First-principles data

compound; case; theory; remark; barrier ZPE correction (referenced to the adsorbed initial state) [eV]
α-cristobalite SiO2(101) with 4.9 single silanols per nm²; etch step (*O)SiF3 + HF(g) + NH3(g) → *OH + NH3(g) + SiF4(g) (HF breaking the last Si-O back bond, with NH3 as the proton's relay), 1.63 nm² cell; r2SCAN+rVV10; "a proton is already shared or passed in the adsorbed state; the saddle covers only a later part of the step"; -0.09